DFT results

At the DFT-PBEsol level, Li4Sn2S5O (Cm) shows an electron effective mass of 0.30 m_e.

At the MS2 level, C2H6Mg (P21/c, No. 14) shows an electron effective mass of 0.45 m_e.

At the optB88-vdW level, CdCsFeH6Rb (P3m1, No. 156) shows an electron effective mass of 1.53 m_e.

According to DFT-r2SCAN, IrKTe2 (P-3m1, No. 164) has an electron effective mass of 0.30 m_e.

At the DFT-HSE06 level, cubic O6Pb2ScTa shows an electron effective mass of 0.28 m_e.

According to DFT-HSE06, Ca4Bi2O (I4/mmm) (+2.4% shear strain between [001] and [100]) has an electron effective mass of 0.24 m_e.

According to vdW-DF2, Br2I2Ti (Cmmm, No. 65) (remark: doubtful: the gap is so narrow that the bands may be inverted) has an electron effective mass of 0.52 m_e.

According to DFT-HSE06, Rb3SbSeTe3 (R3m, No. 160) has an electron effective mass of 0.61 m_e.

At the HISS level, C2N2S2Se (Pnma) (+3.6% biaxial strain in the (001) plane, other dimensions held) shows an electron effective mass of 0.84 m_e.

At the r²SCAN+D3(BJ) level, ScHI2 (R3m) shows an electron effective mass of 1.07 m_e.

According to DFT-PBEsol, AuLi3Te2 (I4132, No. 214) has an electron effective mass of 0.38 m_e.

According to DFT (LDA), C6H6AlIO2 (P-1, No. 2) (remark: doubtful) has an electron effective mass of 4.50 m_e.

At the DFT-PBEsol level, GeS3Sr2 (C2/c, No. 15) (at the lattice parameters of Sr2SnS3) (remark: doubtful) shows an electron effective mass of 0.63 m_e.

At the MS-PBEl level, C7H5AtO2 (P21, No. 4) shows an electron effective mass of 4.42 m_e.

According to DFT-r2SCAN, Al7As3N2P2 (Cm, No. 8) (remark: doubtful) has an electron effective mass of 0.32 m_e.

According to DFT-r2SCAN, spinel Ga2O4Zn has an electron effective mass of 0.26 m_e.

At the DFT-r2SCAN level, perovskite LaLuO3 (-3.6% equibiaxial strain in (100), other strain components zero) (remark: doubtful) shows an electron effective mass of 1.78 m_e.

At the DFT (LDA) level, Ge3Se3SnTe (Pm, No. 6) ([010], [100] shear strain component = +3.38%) (remark: doubtful: the gap is so narrow that the bands may be inverted) shows an electron effective mass of 0.15 m_e.

According to DFT (LDA), CaMo2O8Sr (I-4, No. 82) has an electron effective mass of 2.47 m_e.

According to rev-vdW-DF2, BrH3Pb (Cmc21, No. 36) (pressurized to 7.5 GPa) has an electron effective mass of 0.25 m_e.

According to DFT-PBEsol, Bi2O2S (Pnnm, No. 58) has an electron effective mass of 0.18 m_e.

At the DFT (LDA) level, F6MgZn2 (P-31m, No. 162) shows an electron effective mass of 0.46 m_e.

According to DFT-r2SCAN, InO3P (Pnma, No. 62) has an electron effective mass of 1.82 m_e.

According to PBEsol+D3(BJ), C2CuN3 (Cmcm, No. 63) ([001], [100] shear strain component = +3.6%) has an electron effective mass of 0.33 m_e.